First-principles data

1. amorphous InGaZnO4 of low density (4.75 g/cm³), O atom (bonded to 3 In and 1 Ga; to 2 In and 1 Ga without the defect; 3.90 Å from the defect) at an O vacancy (charge 0; the missing O was bonded to 3 In; nearest metals In at 1.9 Å, In at 2.1 Å, In at 2.4 Å, Ga at 3.3 Å and Ga at 3.6 Å): LAK on r2SCAN geometries (remark: such values missed their lab check; a learned potential made the glass) quadrupole coupling C_Q of ¹⁷O 2.99 MHz